Computed values

We ran DFT (r2SCAN) on Ga₂GeS (112) (P-4m2) and found that its specific surface energy is 0.6 J/m^2.
We ran DFT (r2SCAN) on Ca₉As₂S₆ (2-1-11) (P-31m) (remark: may be polar) and found that its specific surface energy is 0.7 J/m^2.
When MgPdTeO₆ (10-12) (P321) is calculated with DFT (r2SCAN) (remark: may be polar), the specific surface energy is 1.3 J/m^2.
When Ta₃Co₂OsN (100) (Fd-3m) is calculated with DFT (r2SCAN), the specific surface energy is 3.2 J/m^2.